| crystal | symmetry | system | functional | remark | result |
|---|---|---|---|---|---|
| rhombohedral Ag1 Cu3 Ni1 | R3m, no. 160 | - | PET-OMat-S (machine-learned potential) | without LO-TO splitting | top zone-centre optical mode 257 cm⁻¹ |
| hexagonal Ir1 V3 Zr2 | P6_3/mmc, no. 194 | (10-10) surface plane, slab thickness = 13.3 Å | PBEsol | - | DOS within ~0.2 eV of EF 1.285 states/eV per atom |
| hexagonal Fe2 Ga2 S5 | P6_3/mmc, no. 194 | nanosheet, number of layers: 2 | HISS | not the ground state; doubtful | EA 3.29 eV |
| orthorhombic B2 Nb1 Ni1 | Pnma, no. 62 | (001) surface plane, slab thickness = 12.2 Å | r2SCAN+rVV10 | - | theoretical energy gap 0.00 eV |
| La2Pd4GaAs3 | C222 | Au substituting for Pd (site 3 of 3), 1 in 12 | r2SCAN | - | DOS within ~0.4 eV of EF 0.429 states/eV per atom |
| VFe4AlSi2 | R-3m | (11-20) surface, 3.9 Å film | PBEsol+SOC | doubtful | largest local spin magnetic moment μ_spin 1.709 Bohr magnetons; largest magnitude of the atomic orbital moment μL 0.044 Bohr magnetons |
| tetragonal Pd1 Rh5 Se8 | I-4m2, no. 119 | neutral antisite selenium on the rhodium sublattice (Se_Rh) (6-fold site), simulation box of 28 atoms | r2SCAN+SOC | - | DOS within ~0.4 eV of EF 0.483 states/eV per atom |
| L21 NbRu2Al | - | aluminum-site iron (Fe_Al), 1 of 8 replaced | r2SCAN | - | DOS within ~0.4 eV of EF 0.127 states/eV per atom; spin polarization ratio near the Fermi energy -17.53 %; net spin magnetisation per cell 4.718 Bohr magnetons; largest local spin magnetic moment μ_spin 3.494 Bohr magnetons |
| hexagonal Ga1 Ti1 Zn1 | P6_3/mmc, no. 194 | (11-20) surface plane, slab thickness = 8.4 Å | PBEsol | - | DOS within ~0.2 eV of EF 0.710 states/eV per atom |
| Sr2ZnPAs | Cmc21 | (110) surface, 16.3 Å film | r2SCAN | - | E_surf 0.95 J/m^2 |
| monoclinic Fe1 Ge2 Sc1 Zr1 | C2/m, no. 12 | - | LDA | - | DOS within ~0.4 eV of EF 0.758 states/eV per atom |
| orthorhombic Ge1 Ni5 | Cmme, no. 67 | (110) surface plane, slab thickness = 8.1 Å | AM05 | - | DOS within ~0.2 eV of EF 1.560 states/eV per atom; spin polarization ratio near the Fermi energy -34.14 %; largest local spin magnetic moment μ_spin 0.294 Bohr magnetons |